Calculated properties

| compound | symmetry | method | result |
|---|---|---|---|
| PuAc2Rb3S6 | C2/m, monoclinic | r²SCAN+rVV10 | conduction-band density-of-states effective mass 17 m_e; effective conduction band density of states (300 K) 1.7e+21 cm^-3; energy distance to the next-lowest conduction band with the same spin orientation 0.06 eV; effective hole mass for density of states calculations 20 m_e; N_V (300 K) 2.2e+21 cm^-3; separation of the two highest valence bands in the VBM spin channel 0.16 eV |
| Na2Ag3F8 | P-1 | DFT (r2SCAN) | calculated lowest direct bandgap 1.04 eV |
| Mn2CuF9 | P-3m1, trigonal | r²SCAN+U | μ_0M_s 0.43 T; spin polarization ratio at the Fermi level 100 % |
| La2Y2Ru | C2/m | DFT (r2SCAN) | E_form -0.17 eV/atom |
| NpAg2CaS4 | I-4m2, tetragonal | DFT (r2SCAN) | E_form -1.35 eV/atom |
| Cs2Na2CeS4 | C2/m | r²SCAN+rVV10 shifted to the HSE06 gap | RI (long-wavelength limit) 2.13; electronic part of the relative permittivity (ε_el) 4.52; refractive index at 589 nm 2.34; double refraction at long wavelengths 0.135; optical birefringence at 589 nm 0.273; direct-transition absorption onset at α = 1 × 10⁴ cm⁻¹ 2.42 eV |
| Y2Zn3 | Cmcm | DFT (r2SCAN) | stiffness coefficient c11 83.1 GPa; stiffness coefficient c12 46.7 GPa; stiffness coefficient c13 50.4 GPa; stiffness coefficient c22 128 GPa; stiffness coefficient c23 48.2 GPa; stiffness coefficient c33 131 GPa |
| ordered Hf1.5Zr1.5Sn | Pmmm, orthorhombic | DFT (r2SCAN) | density of states at the Fermi level with spin-orbit coupling 0.82 per eV per atom |
| TaNb(PO4)3 | R3c | DFT (r2SCAN) | average Ta Bader charge 3.16 e; average Nb Bader charge 2.70 e; average P Bader charge 3.92 e; average O Bader charge -1.47 e |
| LiTlS2 | I-42d | hybrid DFT (HSE06) | calculated lowest direct bandgap 2.17 eV; calculated band gap in the presence of spin-orbit coupling 2.15 eV; calculated spin-orbit-corrected direct band-gap energy 2.15 eV |
| BaCu6Ge2S8 | Pbcm | DFT (r2SCAN) | electron effective mass along the c axis 0.23 m_e; m_e* along a 0.25 m_e; conduction-band effective mass along b 0.27 m_e |
| ReCaKH9 | Pnma, orthorhombic | DFT (r2SCAN) | electric field gradient V_zz at K -0.93 ×10²¹ V/m²; η_Q(K) 0.15; K quadrupolar coupling magnitude 1.36 MHz; position of the highest-frequency peak in the potassium NQR spectrum 0.683 MHz; electric field gradient V_zz at Ca -1.23 ×10²¹ V/m²; η_Q(Ca) 0.12 |